Relaxed structures from a DFT study of the Si vacancy at the Frank partial of vacancy type in Si (Fd-3m)

They can include metastable forms and reference structures, such as a clean host or a free molecule. Learned potentials proposed many of the starting structures, and made any amorphous part.

The defect in the dipole's cell (Si615, charge -1, net moment 1 μB), relaxed in r2SCAN:
615
Lattice="21.269 -20.057 -2.2998 19.0102 20.057 1.6686 0 0 15.3992" pbc="T T T"
Si 34.028 -6.043 -0.575
Si 34.03 -3.648 -0.588
Si 29.581 -3.133 -0.59
Si 36.267 -2.789 -0.604
Si 31.846 -7.035 -0.532
Si 22.987 -13.383 -0.359
Si 23.02 -11.031 -0.365
Si 29.709 -10.591 -0.444
Si 25.249 -10.156 -0.394
Si 25.285 -7.796 -0.396
Si 20.731 -7.299 -0.36
Si 27.476 -6.796 -0.438
Si 20.733 -4.991 -0.359
Si 27.512 -4.421 -0.427
Si 22.931 -4.21 -0.37
Si 18.628 -1.134 -0.372
Si 18.42 -17.282 -0.326
Si 20.697 -16.526 -0.34
Si 20.729 -14.175 -0.336
Si 16.153 -13.34 -0.292
Si 16.181 -10.977 -0.29
Si 18.465 -10.349 -0.327
Si 18.491 -8.029 -0.337
Si 14.018 -6.887 -0.293
Si 14.044 -4.55 -0.332
Si 16.352 -4.169 -0.347
Si 22.752 -1.93 -0.311
Si 24.847 -1.09 -0.269
Si 11.751 -9.73 -0.19
Si 11.729 -7.337 -0.161
Si 24.792 1.18 -0.2
Si 7.36 -6.056 -0.083
Si 7.396 -3.637 -0.042
Si 9.667 -2.888 -0.048
Si 2.819 -0.379 0.047
Si 0.57 0.393 0.029
Si 7.319 0.44 0.132
Si 27.049 1.434 0.063
Si 9.557 -0.348 0.243
Si 30.607 0.344 1.18
Si 32.886 -2.865 1.338
Si 13.196 -1.367 1.269
Si 32.878 -0.432 1.258
Si 39.694 -0.378 1.312
Si 37.442 0.391 1.299
Si 30.7 -6.288 1.397
Si 30.691 -3.842 1.374
Si 15.475 -1.138 1.424
Si 30.542 2.856 1.399
Si 32.825 3.627 1.393
Si 32.883 6.043 1.419
Si 26.363 -13.252 1.538
Si 26.391 -10.874 1.526
Si 28.571 -9.871 1.487
Si 28.606 -7.479 1.483
Si 24.12 -7.131 1.536
Si 24.131 -4.803 1.543
Si 26.318 -3.87 1.517
Si 15.465 1.127 1.519
Si 28.53 7.326 1.498
Si 28.516 9.721 1.525
Si 21.851 -17.287 1.582
Si 24.112 -16.488 1.572
Si 17.3 -14.134 1.62
Si 24.134 -14.124 1.563
Si 19.579 -13.426 1.593
Si 19.615 -11.086 1.592
Si 21.868 -10.313 1.565
Si 15.071 -10.135 1.641
Si 21.896 -7.98 1.56
Si 15.091 -7.779 1.626
Si 17.386 -7.254 1.591
Si 17.426 -4.952 1.578
Si 19.648 -4.223 1.572
Si 12.974 -3.654 1.59
Si 19.646 -1.915 1.565
Si 26.097 -1.584 1.615
Si 21.792 -1.137 1.631
Si 17.577 1.947 1.597
Si 23.913 4.195 1.607
Si 26.195 4.634 1.622
Si 26.232 6.949 1.594
Si 21.783 8.042 1.644
Si 21.796 10.36 1.645
Si 24.077 10.984 1.613
Si 24.093 13.345 1.625
Si 12.789 -10.712 1.714
Si 21.796 1.163 1.69
Si 17.364 4.224 1.671
Si 12.778 4.416 1.735
Si 19.561 5.004 1.659
Si 19.546 7.311 1.668
Si 14.992 7.803 1.711
Si 15.021 10.164 1.717
Si 17.249 11.041 1.685
Si 17.277 13.394 1.688
Si 19.533 14.188 1.664
Si 19.561 16.538 1.675
Si 21.836 17.294 1.664
Si 8.415 -7.002 1.825
Si 10.66 -6.374 1.787
Si 10.669 -3.953 1.835
Si 23.959 1.918 1.787
Si 12.802 6.794 1.754
Si 10.557 10.61 1.779
Si 3.977 -3.549 1.913
Si 6.25 -2.802 1.901
Si 3.99 2.803 1.947
Si 10.694 3.145 1.932
Si 6.227 3.663 1.936
Si 6.236 6.058 1.911
Si 8.415 7.06 1.878
Si 6.199 -0.388 2.031
Si 3.959 0.408 1.984
Si 27.416 0.282 2.15
Si 10.579 0.678 2.226
Si 29.478 -0.525 3.114
Si 12.626 -0.116 3.137
Si 36.268 -2.788 3.239
Si 36.291 -0.395 3.206
Si 34.048 0.394 3.177
Si 31.85 -7.045 3.305
Si 34.029 -6.044 3.271
Si 34.033 -3.649 3.259
Si 29.515 -3.056 3.284
Si 33.996 2.805 3.291
Si 36.271 3.559 3.272
Si 29.709 -10.591 3.405
Si 27.47 -6.782 3.418
Si 27.494 -4.404 3.439
Si 16.474 -1.901 3.369
Si 14.251 1.582 3.438
Si 29.385 3.751 3.365
Si 29.503 6.247 3.398
Si 31.773 6.927 3.356
Si 18.42 -17.281 3.52
Si 20.697 -16.525 3.509
Si 20.73 -14.175 3.512
Si 22.987 -13.382 3.49
Si 16.157 -13.334 3.549
Si 23.022 -11.03 3.484
Si 18.477 -10.333 3.52
Si 25.25 -10.153 3.455
Si 18.512 -8.007 3.51
Si 25.285 -7.793 3.454
Si 20.757 -7.261 3.488
Si 20.783 -4.94 3.488
Si 14.043 -4.552 3.516
Si 16.351 -4.17 3.5
Si 22.994 -4.126 3.48
Si 22.904 -1.815 3.548
Si 18.617 -1.135 3.471
Si 18.599 1.165 3.524
Si 25.547 1.443 3.48
Si 26.99 3.499 3.534
Si 25.166 7.782 3.543
Si 25.167 10.124 3.533
Si 27.443 10.664 3.463
Si 16.19 -10.968 3.556
Si 14.017 -6.888 3.554
Si 25.044 -0.936 3.585
Si 20.75 1.933 3.587
Si 13.98 3.864 3.634
Si 20.664 4.239 3.576
Si 16.168 4.816 3.606
Si 22.879 4.959 3.562
Si 16.16 7.144 3.627
Si 22.882 7.259 3.565
Si 18.385 7.994 3.599
Si 18.401 10.327 3.604
Si 13.878 10.887 3.648
Si 20.654 11.1 3.577
Si 13.902 13.265 3.644
Si 20.68 13.439 3.584
Si 16.13 14.137 3.616
Si 22.958 14.144 3.559
Si 16.148 16.502 3.615
Si 18.407 17.301 3.602
Si 11.75 -9.733 3.654
Si 11.728 -7.34 3.684
Si 11.664 7.493 3.69
Si 11.698 9.885 3.691
Si 7.36 -6.056 3.766
Si 7.395 -3.637 3.808
Si 9.666 -2.888 3.802
Si 9.556 6.325 3.801
Si 2.816 -0.379 3.897
Si 0.565 0.393 3.876
Si 7.365 2.877 3.864
Si 9.548 3.893 3.85
Si 7.317 0.44 3.981
Si 9.555 -0.349 4.092
Si 13.196 -1.369 5.118
Si 32.933 -0.419 5.082
Si 30.643 0.331 5.062
Si 37.439 0.391 5.142
Si 30.707 -6.298 5.224
Si 30.709 -3.859 5.183
Si 32.898 -2.853 5.177
Si 39.69 -0.378 5.16
Si 32.82 3.621 5.222
Si 28.571 -9.871 5.335
Si 28.607 -7.48 5.329
Si 15.475 -1.141 5.272
Si 30.532 2.84 5.257
Si 32.888 6.041 5.261
Si 28.536 7.323 5.338
Si 21.851 -17.286 5.43
Si 24.112 -16.488 5.421
Si 24.134 -14.124 5.412
Si 19.58 -13.424 5.439
Si 26.363 -13.252 5.387
Si 19.617 -11.083 5.439
Si 26.392 -10.874 5.374
Si 21.871 -10.308 5.411
Si 21.902 -7.972 5.409
Si 17.404 -7.236 5.437
Si 24.126 -7.117 5.384
Si 17.441 -4.937 5.422
Si 24.143 -4.784 5.4
Si 19.663 -4.212 5.413
Si 26.312 -3.804 5.378
Si 12.974 -3.656 5.439
Si 19.659 -1.906 5.393
Si 15.465 1.125 5.367
Si 21.927 1.162 5.439
Si 17.578 1.945 5.437
Si 24.144 1.877 5.422
Si 28.514 9.719 5.366
Si 17.3 -14.131 5.465
Si 15.106 -10.097 5.489
Si 15.113 -7.751 5.473
Si 26.204 -1.491 5.531
Si 21.808 -1.134 5.451
Si 17.368 4.223 5.517
Si 23.94 4.16 5.49
Si 26.223 4.56 5.501
Si 19.566 5.003 5.503
Si 26.253 6.893 5.456
Si 19.548 7.31 5.518
Si 21.785 8.039 5.493
Si 21.798 10.358 5.495
Si 17.247 11.043 5.534
Si 24.078 10.984 5.465
Si 24.093 13.345 5.476
Si 17.276 13.396 5.536
Si 19.532 14.189 5.513
Si 19.56 16.539 5.523
Si 21.834 17.294 5.513
Si 12.833 -10.655 5.562
Si 10.66 -6.376 5.635
Si 12.777 4.418 5.584
Si 12.8 6.797 5.601
Si 14.99 7.805 5.559
Si 15.019 10.166 5.565
Si 10.559 10.605 5.621
Si 8.415 -7.005 5.673
Si 10.669 -3.954 5.683
Si 8.414 7.059 5.727
Si 3.976 -3.548 5.762
Si 6.249 -2.802 5.75
Si 27.885 0.165 5.835
Si 3.959 0.409 5.833
Si 3.99 2.803 5.796
Si 10.694 3.146 5.781
Si 6.227 3.663 5.786
Si 6.236 6.058 5.76
Si 6.199 -0.388 5.881
Si 10.577 0.678 6.074
Si 29.726 -0.754 6.962
Si 12.624 -0.116 6.983
Si 34.072 0.39 7.022
Si 31.85 -7.043 7.148
Si 34.031 -6.046 7.12
Si 34.037 -3.651 7.097
Si 29.615 -3.177 7.147
Si 36.273 -2.788 7.088
Si 36.311 -0.394 7.065
Si 33.996 2.805 7.129
Si 36.272 3.561 7.117
Si 16.488 -1.895 7.212
Si 29.601 3.965 7.208
Si 29.615 6.381 7.244
Si 31.857 7.011 7.203
Si 22.987 -13.381 7.339
Si 23.021 -11.028 7.332
Si 29.708 -10.591 7.253
Si 25.249 -10.152 7.303
Si 25.287 -7.791 7.301
Si 20.742 -7.288 7.338
Si 27.471 -6.78 7.263
Si 20.747 -4.979 7.339
Si 27.509 -4.402 7.279
Si 16.359 -4.164 7.345
Si 22.946 -4.196 7.331
Si 18.636 -1.133 7.307
Si 18.658 1.167 7.329
Si 14.248 1.582 7.282
Si 27.444 10.66 7.309
Si 18.421 -17.279 7.368
Si 20.697 -16.524 7.358
Si 20.729 -14.173 7.36
Si 16.174 -13.326 7.402
Si 16.195 -10.962 7.407
Si 18.477 -10.339 7.37
Si 18.502 -8.018 7.36
Si 14.025 -6.879 7.403
Si 14.05 -4.544 7.364
Si 22.814 -1.912 7.382
Si 24.928 -1.087 7.415
Si 20.827 1.931 7.358
Si 27.305 3.648 7.426
Si 20.657 4.232 7.423
Si 22.865 4.943 7.412
Si 22.891 7.246 7.405
Si 25.174 7.767 7.385
Si 18.384 7.995 7.446
Si 25.169 10.113 7.378
Si 20.653 11.101 7.424
Si 20.68 13.44 7.432
Si 22.957 14.145 7.408
Si 11.76 -9.718 7.505
Si 11.735 -7.329 7.535
Si 24.931 1.178 7.496
Si 13.981 3.865 7.481
Si 16.169 4.817 7.451
Si 16.159 7.144 7.474
Si 11.664 7.493 7.54
Si 11.697 9.884 7.538
Si 18.4 10.328 7.453
Si 13.877 10.886 7.497
Si 13.901 13.263 7.491
Si 16.129 14.138 7.465
Si 16.148 16.502 7.462
Si 18.407 17.301 7.451
Si 7.36 -6.056 7.614
Si 7.395 -3.637 7.657
Si 9.667 -2.888 7.651
Si 2.815 -0.378 7.745
Si 0.565 0.393 7.725
Si 27.212 1.341 7.728
Si 7.364 2.877 7.714
Si 9.547 3.893 7.7
Si 9.556 6.325 7.651
Si 7.319 0.44 7.833
Si 9.558 -0.348 7.944
Si 32.983 -0.436 8.938
Si 30.758 0.339 8.859
Si 32.917 -2.874 9.032
Si 13.202 -1.365 8.964
Si 39.7 -0.378 9.016
Si 37.453 0.393 8.998
Si 30.724 -6.336 9.094
Si 30.749 -3.919 9.063
Si 15.481 -1.139 9.114
Si 30.606 2.89 9.091
Si 32.872 3.646 9.079
Si 32.911 6.067 9.114
Si 26.362 -13.253 9.237
Si 26.39 -10.875 9.223
Si 28.57 -9.874 9.184
Si 28.607 -7.483 9.178
Si 24.124 -7.128 9.235
Si 24.132 -4.8 9.248
Si 26.318 -3.842 9.227
Si 19.641 -1.915 9.246
Si 15.486 1.127 9.193
Si 17.605 1.944 9.249
Si 28.551 7.349 9.189
Si 28.521 9.737 9.219
Si 21.848 -17.286 9.282
Si 24.11 -16.488 9.272
Si 17.308 -14.128 9.32
Si 24.132 -14.124 9.262
Si 19.586 -13.423 9.292
Si 19.618 -11.084 9.291
Si 21.872 -10.312 9.263
Si 15.106 -10.097 9.34
Si 21.898 -7.978 9.259
Si 15.11 -7.751 9.324
Si 17.4 -7.24 9.288
Si 17.43 -4.941 9.274
Si 19.648 -4.221 9.266
Si 12.977 -3.652 9.288
Si 21.786 -1.144 9.301
Si 21.751 1.157 9.342
Si 23.947 4.19 9.339
Si 26.249 4.567 9.338
Si 19.559 4.999 9.35
Si 26.263 6.901 9.306
Si 21.786 8.035 9.333
Si 21.798 10.355 9.339
Si 24.079 10.982 9.309
Si 24.093 13.344 9.322
Si 12.833 -10.651 9.414
Si 26.102 -1.548 9.371
Si 23.896 1.918 9.403
Si 17.364 4.218 9.363
Si 12.778 4.416 9.432
Si 19.549 7.307 9.361
Si 14.991 7.803 9.408
Si 15.019 10.164 9.414
Si 17.247 11.042 9.383
Si 17.276 13.396 9.385
Si 19.531 14.189 9.362
Si 19.559 16.54 9.372
Si 21.834 17.295 9.362
Si 8.417 -6.998 9.524
Si 10.662 -6.37 9.485
Si 10.671 -3.95 9.533
Si 12.801 6.795 9.45
Si 10.559 10.606 9.468
Si 3.975 -3.548 9.611
Si 6.249 -2.803 9.6
Si 3.988 2.802 9.647
Si 10.696 3.145 9.63
Si 6.226 3.662 9.636
Si 6.235 6.058 9.61
Si 8.414 7.06 9.577
Si 6.197 -0.388 9.731
Si 3.955 0.408 9.684
Si 27.706 0.154 9.762
Si 10.589 0.678 9.927
Si 29.718 -0.677 10.713
Si 12.644 -0.109 10.833
Si 36.28 -2.791 10.942
Si 36.318 -0.396 10.918
Si 34.085 0.398 10.882
Si 31.863 -7.064 11.013
Si 34.037 -6.052 10.973
Si 34.048 -3.656 10.957
Si 29.595 -3.144 10.964
Si 34.017 2.814 10.99
Si 36.286 3.564 10.973
Si 29.71 -10.595 11.102
Si 27.475 -6.787 11.116
Si 27.508 -4.408 11.131
Si 16.472 -1.9 11.064
Si 14.281 1.584 11.125
Si 29.612 3.967 11.051
Si 29.617 6.388 11.092
Si 31.86 7.017 11.055
Si 18.419 -17.28 11.228
Si 20.696 -16.526 11.212
Si 20.729 -14.175 11.215
Si 22.987 -13.383 11.191
Si 23.021 -11.031 11.185
Si 18.474 -10.343 11.221
Si 25.25 -10.156 11.155
Si 18.497 -8.023 11.211
Si 25.286 -7.796 11.153
Si 20.736 -7.295 11.189
Si 20.735 -4.988 11.19
Si 14.044 -4.547 11.216
Si 16.35 -4.169 11.198
Si 22.935 -4.208 11.18
Si 22.775 -1.926 11.239
Si 18.615 -1.135 11.159
Si 18.567 1.166 11.202
Si 25.171 7.78 11.229
Si 25.17 10.123 11.225
Si 27.445 10.67 11.161
Si 16.172 -13.328 11.254
Si 16.192 -10.965 11.258
Si 14.021 -6.883 11.255
Si 24.884 -1.103 11.287
Si 20.707 1.937 11.251
Si 27.307 3.681 11.276
Si 13.981 3.862 11.33
Si 20.651 4.242 11.271
Si 16.166 4.811 11.299
Si 22.863 4.969 11.256
Si 16.161 7.14 11.322
Si 22.884 7.266 11.257
Si 18.385 7.992 11.293
Si 18.4 10.326 11.301
Si 13.879 10.885 11.346
Si 20.653 11.099 11.27
Si 13.903 13.262 11.34
Si 20.679 13.439 11.28
Si 16.131 14.137 11.315
Si 22.956 14.146 11.255
Si 16.15 16.501 11.311
Si 18.409 17.301 11.301
Si 11.757 -9.72 11.357
Si 11.731 -7.33 11.386
Si 24.853 1.163 11.373
Si 11.664 7.493 11.388
Si 11.698 9.885 11.387
Si 7.361 -6.055 11.466
Si 7.397 -3.636 11.508
Si 9.668 -2.888 11.502
Si 9.549 3.893 11.549
Si 9.557 6.324 11.499
Si 2.815 -0.379 11.6
Si 0.564 0.393 11.582
Si 27.121 1.395 11.629
Si 7.365 2.877 11.563
Si 7.32 0.439 11.679
Si 9.56 -0.348 11.791
Si 30.717 0.354 12.691
Si 13.204 -1.364 12.819
Si 32.953 -0.429 12.777
Si 30.717 -6.318 12.933
Si 30.73 -3.889 12.896
Si 32.907 -2.867 12.877
Si 39.69 -0.378 12.871
Si 37.437 0.392 12.862
Si 30.597 2.898 12.942
Si 32.867 3.646 12.932
Si 28.573 -9.878 13.034
Si 28.612 -7.49 13.026
Si 15.484 -1.14 12.976
Si 32.907 6.066 12.966
Si 28.546 7.348 13.041
Si 21.853 -17.287 13.133
Si 24.113 -16.488 13.122
Si 24.134 -14.124 13.113
Si 19.578 -13.428 13.145
Si 26.363 -13.253 13.087
Si 19.612 -11.088 13.143
Si 26.392 -10.876 13.075
Si 21.868 -10.316 13.114
Si 21.893 -7.983 13.111
Si 17.394 -7.245 13.139
Si 24.12 -7.133 13.085
Si 17.423 -4.946 13.125
Si 24.124 -4.805 13.096
Si 19.641 -4.226 13.117
Si 26.311 -3.849 13.078
Si 12.976 -3.652 13.14
Si 19.618 -1.919 13.098
Si 15.473 1.126 13.07
Si 17.586 1.945 13.145
Si 28.519 9.736 13.07
Si 17.297 -14.134 13.174
Si 15.1 -10.103 13.191
Si 15.105 -7.757 13.175
Si 26.072 -1.557 13.229
Si 21.757 -1.145 13.156
Si 21.694 1.156 13.196
Si 17.358 4.221 13.215
Si 23.931 4.202 13.181
Si 26.232 4.59 13.184
Si 19.551 5.004 13.198
Si 26.252 6.92 13.152
Si 19.545 7.312 13.214
Si 21.78 8.046 13.186
Si 21.795 10.364 13.19
Si 17.248 11.041 13.233
Si 24.076 10.991 13.155
Si 24.093 13.35 13.17
Si 17.275 13.395 13.236
Si 19.532 14.187 13.212
Si 19.559 16.538 13.224
Si 21.834 17.294 13.214
Si 12.827 -10.658 13.265
Si 10.661 -6.373 13.337
Si 23.824 1.932 13.252
Si 12.779 4.416 13.282
Si 12.8 6.797 13.301
Si 14.992 7.802 13.258
Si 15.019 10.164 13.265
Si 10.565 10.592 13.326
Si 8.417 -7.003 13.376
Si 10.671 -3.951 13.385
Si 6.25 -2.802 13.45
Si 8.415 7.057 13.426
Si 3.977 -3.549 13.462
Si 3.962 0.408 13.533
Si 3.99 2.802 13.496
Si 10.695 3.145 13.481
Si 6.227 3.662 13.485
Si 6.235 6.057 13.459
Si 6.202 -0.388 13.58
Si 27.671 0.147 13.627
Si 10.58 0.678 13.774
Si 29.686 -0.67 14.556
Si 12.628 -0.115 14.685
Si 36.279 -0.394 14.776
Si 34.024 0.392 14.751
Si 36.269 3.558 14.829
Si 16.482 -1.899 14.924
Si 33.99 2.807 14.852
Si 29.588 3.959 14.905
Si 29.606 6.379 14.944
Si 31.849 7.008 14.907
Si 14.253 1.583 14.987
Si 27.443 10.663 15.015
Si 18.601 1.167 15.082
Si 27.276 3.712 15.119
Si 20.638 4.243 15.119
Si 22.84 4.974 15.098
Si 22.876 7.271 15.107
Si 25.157 7.798 15.072
Si 18.385 7.994 15.147
Si 25.163 10.135 15.071
Si 20.653 11.1 15.124
Si 20.68 13.44 15.132
Si 22.958 14.144 15.107
Si 20.75 1.939 15.15
Si 13.98 3.865 15.183
Si 16.168 4.815 15.155
Si 16.16 7.143 15.175
Si 11.665 7.492 15.243
Si 11.698 9.883 15.247
Si 18.4 10.327 15.153
Si 13.879 10.884 15.199
Si 13.903 13.262 15.197
Si 16.131 14.136 15.168
Si 16.149 16.501 15.168
Si 18.408 17.3 15.155
Si 7.365 2.877 15.413
Si 9.548 3.893 15.4
Si 9.557 6.325 15.351
